Computed values

Crystal, Symmetry, Case, Theory, Remark, Quadrupole coupling constant of ⁶⁷Zn [MHz], Voronoi spin population of the atom [electrons]
IGZO (InGaZnO4), #10, "nitrogen-zinc pair (N(O)–Zn(Ga)), Ga and Zn ordered in rows, charge +3, spin 1/2, on the O site with 1 Ga and 3 In at a mean 2.15 Å, about C1 symmetry, nucleus: Zn with 4 O at 1.94 to 2.19 Å, 3.01 Å from the atom with the most spin", PBEsol on HSE06 geometries, -, 27.9, 0.019
wurtzite zinc oxide, -, "copper-vacancy pair (Cu(Zn)–V(O)), charge +2, spin 1/2, about Cs symmetry, nucleus: Zn with 4 O at 1.94 to 2.02 Å, 2.89 Å from the atom with the most spin, mean of 2 alike", r²SCAN on HSE06 geometries, -, 9.25, 0.000
beta-silicon nitride, -, "zinc on the silicon site (Zn(Si)), charge -1, spin 1/2, about Cs symmetry, nucleus: Zn with 4 N at 1.91 to 1.99 Å, part of the defect, 1.99 Å from the atom with the most spin", r²SCAN on HSE06 geometries, -, 14.9, 0.015
diamond cubic Si, Fd-3m, "B on Si's site next to Zn on Si's site, charge 0, spin 1/2, about Cs symmetry, nucleus: Zn with 3 Si at 2.34 to 2.42 Å, part of the defect, 2.42 Å from the atom with the most spin", PBEsol on HSE06 geometries, the ground state is unsure; probably depends on the cell's size, 48.7, 0.079
alpha-alumina, #167, "zinc on the aluminum site (Zn(Al)), charge +1, spin 1, about C3 symmetry, nucleus: Zn with 6 O at 1.93 to 2.08 Å, part of the defect, 2.08 Å from the atom with the most spin", PBEsol on HSE06 geometries, -, 7.31, 0.209